First-principles data

compound	space group	system	theory	remark	result
FeCr<sub>2</sub>Se<sub>4</sub>	C2/m	-	HSE06	-	computed band gap 0.7 eV
Mg<sub>3</sub>HfTi<sub>2</sub>N<sub>6</sub>	C2/m	-	HSE06	-	computed band gap 1.5 eV
Au<sub>5</sub>Cu	P-62m	neutral point defect V<sub>Cu</sub>, 36-site supercell, μ_Cu at the Cu-rich limit	PBEsol	-	formation enthalpy 0.7 eV
InSb-IV	Cmcm	point defect Bi<sub>In</sub> (site 2 of 2), on 1 of 12 sublattice sites	PBEsol	-	electronic density of states near the Fermi level (within about 0.4 eV) 0.394 states/eV per atom
Ti<sub>3</sub>B<sub>4</sub>	Immm	point defect Br<sub>B</sub> (3-fold site), Br doping level: 5%	r²SCAN	-	electronic density of states near the Fermi level (within about 0.4 eV) 0.301 states/eV per atom
CaScTaIr<sub>2</sub>	-	slab model of the (100) surface, ca. 9 Å thick, outermost iridium exchanged for copper	PBEsol	-	electronic density of states near the Fermi level (within about 0.2 eV) 0.871 states/eV per atom; degree of spin polarisation around E<sub>F</sub> 4.39 %; maximum local spin moment 0.328 μ_B
Sr<sub>2</sub>PtPd<sub>3</sub>	R-3m	point defect Ga<sub>Pt</sub>, on 1 of 4 sublattice sites	r²SCAN	-	electronic density of states near the Fermi level (within about 0.4 eV) 0.421 states/eV per atom
PbSn<sub>2</sub>HgTe<sub>4</sub>	Pmmm	point defect Cu<sub>Sn</sub>, on 1 of 8 sublattice sites	r²SCAN	doubtful: the cells may differ in a second way, such as a distortion that only some of them made, so their differences needn't come from the stated change	mean dopant–neighbour distance over the 6 closest atoms 3.111 Å
In<sub>2</sub>Ga<sub>3</sub>Al<sub>3</sub>As<sub>8</sub>	R3m	point defect C<sub>As</sub> (site 5 of 8), C doping level: 4.17%	PBEsol	-	computed E<sub>gap</sub> (HOMO-LUMO) 0.000 eV
CuBiIn4Se8	R3m	neutral In vacancy (4-fold site), 28-atom cell, from the pure elements	SevenNet-l3i5+D3(BJ) (machine-learned potential)	-	formation enthalpy 2.1 eV
LiCaCoH<sub>6</sub>	F-43m	-	vdW-DF-C09	-	bulk modulus B<sub>0</sub> 55 GPa
(0001) Na<sub>3</sub>ScBr<sub>6</sub> surface	P-31c	slab thickness = 6.5 Å	HSE06	-	computed band gap 5.0 eV